DFT results

When a chemically disordered alloy of HfxZr1−xS3 (x = 0.733) (P2_1/m) is calculated with HSE06, the calculated band gap is 2.0 eV.
We ran HSE06 on a (101)-oriented SrMnSbF surface (P4/nmm) (outermost layer Sr, subsurface MnF, from the bulk band edges) and found that its ionization energy is 3.1 eV.
We ran r2SCAN+rVV10 with HSE06 band edges on substitutional silver on the cadmium site (Ag_Cd) in cadmoselite (cadmium selenide) (remark: further charges may be stable) and found that its unpaired electrons (charge 0) is 1 and its unpaired electrons (charge -1) is 0.00.
When a (111)-oriented gamma-germanium(IV) nitride surface (outermost layer half a plane of Ge, subsurface Ge and 4 N, from the bulk band edges) is calculated with r2SCAN, the electron affinity is 3.4 eV.
When a vacancy on the zinc sublattice (V_Zn) in ordered Cd0.2Zn0.8Se0.8S0.2 (Imm2) (4d site at (0, 0.2, 0.02)) is calculated with r2SCAN with HSE06 band edges (remark: further charges may be stable), the transition level above valence band (-1/-2) is 1.07 eV and the transition level below conduction band (-1/-2) is 1.23 eV.
When substitutional aluminum on the magnesium site (Al_Mg) in CaMg2As2 (P-3m1) (growth conditions most conducive to defect formation) is calculated with r2SCAN with HSE06 band edges, the formation energy with Fermi level at valence band top (charge +1) is -0.85 eV and the formation energy with Fermi level at valence band top (charge 0) is 1.03 eV.
We ran r2SCAN with HSE06 band edges on substitutional beryllium on the boron site (Be_B) in Sr2Ca(BO3)2 (R-3m) (growth conditions most conducive to defect formation) (remark: further charges may be stable; The perfect crystal gains by a distortion that a defect or a carrier set off in another calculation, so it is probably unstable at 0 K, and these numbers are for the undistorted form) and found that its formation energy with Fermi level in mid gap is 0.23 eV.
When the (100) surface of CaLaRh2N2 (P-4m2) (ending in Rh2N over CaLaN) is calculated with r2SCAN, the work function is 4.6 eV.
We ran HSE06 on a vacancy on the sulfur sublattice (V_S) in HgBeS2 (I-42d) and found that its transition level above valence band (+2/0) is 1.14 eV and its transition level below conduction band (+2/0) is 1.36 eV.
When a (101)-oriented MgGaVO4 surface (Imma) (outermost layer half a plane of O, subsurface MgV2, from the bulk band edges) is calculated with HSE06, the ionization energy is 6.4 eV.
We ran r2SCAN+U on Bi5Fe2O12 (C2/m) and found that its energy above hull is 56 meV/atom, its density is 8.66 g/cm³ and its formation energy with spin-orbit coupling is -1.199 eV/atom.
When a dilute Hf impurity in La5Ru3Al2 (I2_13) is calculated with r2SCAN (remark: it replaces La; with a chemical potential of -0.31 eV for the replaced atom), the heat of solution from its element is 0.04 eV.